* Sr3SnSe2S2 (space group Fmm2, No. 42): a calculation of effective masses (r2SCAN on HSE06's structure, without spin-orbit coupling) mean hole effective mass mh* 0.22 m₀, electron density-of-states effective mass 0.56 m₀, electron effective mass in the lightest direction 0.15 m₀, effective electron mass mn* in the direction of largest mass 4.68 m₀, vertical energy gap from the conduction band edge to the next band up 0.29 eV, valence-band DOS effective mass 0.67 m₀
* YTe2 (space group P4/nmm): r2SCAN, from the optical spectrum plasma frequency of the conduction electrons 4.95 eV
* CaZn2Al2 (space group I4/mmm): r2SCAN, from the optical spectrum plasma frequency of the conduction electrons 6.37 eV
* RhF3 (space group R-3c), temperature: 300: Boltzmann equation in PBEsol PBEsol-BTE ⟨κ_lat⟩ at 300 K 24.96 W/(m·K)